First-principles data

| crystal | symmetry | method | atomisation energy per atom including spin-orbit effects [eV/atom] | experimental value |
|---|---|---|---|---|
| OI-hafnium oxide | - | DFT-r2SCAN | 7.68 | HfO2 (monoclinic, P21/c): cohesive energy = 7.6959 eV per atom (0 K) |
| monoclinic N6 Ta3 Y1 | No. 11 | DFT-r2SCAN | 6.91 | - |